First-principles data

The In-Nb pair (In_Sn–Nb_Sn) in tetragonal rutile SnO2 (charge +1, spin 1/2, about Cs symmetry, nucleus: In with 6 O at 2.09 to 2.28 Å, part of the defect, 2.28 Å from the atom with the most spin) was studied in r2SCAN on HSE06 geometries, where its quadrupolar coupling constant CQ of ¹¹⁵In equals 195 MHz and its N↑ − N↓ in the atom's Voronoi cell equals -0.005 electrons.
Within ωB97M-V//ωB97X-D3(BJ), the gas-phase ligand-exchange reaction SiH2I2 + AlI3 → SiHI3 + AlHI2 (remark: not checked against measurements) is found to have a reaction enthalpy ΔHr (298 K) of 62.8 kJ mol⁻¹, a Gibbs free energy of reaction at 100 °C and 1 bar of 61.4 kJ mol⁻¹, a Gibbs free energy of reaction at 200 °C and 1 bar of 60.9 kJ mol⁻¹, a Gibbs free energy of reaction at 300 °C and 1 bar of 60.4 kJ mol⁻¹ and a Gibbs free energy of reaction at 400 °C and 1 bar of 59.8 kJ mol⁻¹.
A Mn atom occupying a B lattice site (Mn_B) in Al7BN8 (Cm, no. 8) (chemically ordered alloy) was studied in DFT-r2SCAN, where its net atomic charge of Mn from Bader analysis, defect charge state +2 equals 1.70 e, its net atomic charge of Mn from Bader analysis, defect charge state +1 equals 1.64 e, its net atomic charge of Mn from Bader analysis, defect charge state 0 equals 1.51 e and its net atomic charge of Mn from Bader analysis, defect charge state -1 equals 1.30 e.
Within r2SCAN+rVV10, iPrOH adsorbed on Si(100)-(2×1), with one F on each dimer atom (non-dissociative adsorption, θ = 0.85 nm⁻²) is found to have a surface distortion energy of 0.07 eV, a ΔE_def of the adsorbate of 0.03 eV, an interaction energy between the distorted adsorbate and distorted surface of -0.77 eV and a change in nonlocal dispersion energy on adsorption of -0.24 eV.